We ran DFT-r2SCAN on palladium at the Σ5 (210)[001] symmetric tilt grain boundary in fcc rhodium (substituted for the most compressed Rh atom, one solute atom per 0.81 nm² of grain boundary) (remark: this method missed its lab check) and found that its E_seg relative to a substitutional site in bulk Rh (negative if bound) is 0.00 eV.